Formula, Symmetry, Case, Theory, Remark, Result, expt.
SiO₂, C222₁, -, DD-r2SCANH, -, computed E_gap 10.4 eV, SiO2 (phase not stated): band gap = 9.0 eV (300 K)
Hf₂Nb₂CN₂, Imm2, -, r2SCAN+SOC, -, formation energy -1.2 eV per atom, -
K₂PdS₂, Immm, -, hybrid DFT (HSE06), -, computed direct band gap 2.834 eV, -
ScAgCuSn, F-43m, -, hybrid DFT (HSE06), -, formation energy -0.3 eV per atom, -
LaTaNbCu₂, I-4m2, on the lattice of LaTaNbIr2, DFT (PBEsol), -, density of states N(E) averaged over approximately E_F ± 0.2 eV 1.301 states/eV per atom, -
CaZn₄, I4/mmm, -, PET-MAD-S 1.6 (machine-learned potential), doubtful: it relaxed to a cell whose proportions differ from the given one's by over 8%, lowest zone-centre optic mode frequency (negative when imaginary) 69.79 cm^-1, -
Sr₂CaIn₃Bi₆, C2/m, +1.5% shear strain between [001] and [010], DFT (r2SCAN), -, density of states N(E) averaged over approximately E_F ± 0.4 eV 0.426 states/eV per atom; total energy per atom referenced to zero strain 0.245 meV atom⁻¹; shear stress 0.177 GPa, -
Cs2SnCl2I2, I4/mmm, "+1.6% biaxial strain in the (100) plane, other dimensions held", PET-OMAD-S+D3(BJ) (machine-learned potential), without LO-TO splitting, highest-frequency Γ mode without LO–TO splitting 111 cm^-1, -
Sr₃CaS₂O₂, P4/mmm, -, hybrid DFT (HSE06), -, formation energy -2.3 eV per atom, -
TaNbVN₃, Cm, -, r2SCAN+SOC, -, density of states N(E) averaged over approximately E_F ± 0.2 eV 0.077 states/eV per atom, -
CaAl₂C₂, P-3m1, -3.6% biaxial strain in the (0001) plane, DFT (LDA), -, computed direct band gap 1.725 eV, -
Na₂LiAgBe₄Sb₄, C2/m, -, DFT (r2SCAN), doubtful: this method may have relaxed the cell to another structure than the given one, directional harmonic mean hole mass ⟨1/m_h*⟩⁻¹ 0.372 mₑ; G_H 23.53 GPa; Young's modulus E in the Hill approximation 59.05 GPa; max. Γ phonon freq. (computed cell) 554.2 cm^-1, -
WTa₅C₆, C222, -, DFT (PBEsol), -, Debye temperature from elastic constants 353.8 K, -
BaNi₃, R-3m, -1% uniaxial strain along [0001], hybrid DFT (HSE06), -, density of states N(E) averaged over approximately E_F ± 0.2 eV 0.555 states/eV per atom; Fermi velocity averaged over the Fermi surface 4.523 10⁵ m/s; total energy per atom referenced to zero strain 0.707 meV atom⁻¹; uniaxial stress σ (positive in tension) -1.206 GPa, -
SrNiTeO₆, P312, -, DFT (PBEsol), -, formation energy -1.6 eV per atom, -
In3AlSe6, Cm, -, r2SCAN+D4, -, average volume per atom 26 Å^3/atom, -